[HSE06 hybrid DFT] CsK3IBr3 (space group Pm-3m): calculated widest gap in the density of states around EF = 5.260 eV, calculated energy gap between occupied and unoccupied states = 5.260 eV
[r2SCAN meta-GGA] kesterite Cu2ZnSnS4, V_Cu^{×} defect (site 2 of 2), 32 atoms/cell: calculated widest gap in the density of states around EF = 0.780 eV, calculated energy gap between occupied and unoccupied states = 0.000 eV
[r2SCAN meta-GGA] In4N3P (space group P-43m), In_i^{×} defect, 32 atoms/cell: calculated widest gap in the density of states around EF = 0.834 eV, calculated energy gap between occupied and unoccupied states = 0.000 eV
[HSE06@PBE] ordered Sn0.5Si0.5O2 (space group P-421m), V_O^{×} defect (3-fold site), 24 atoms/cell: calculated widest gap in the density of states around EF = 2.898 eV, calculated energy gap between occupied and unoccupied states = 2.898 eV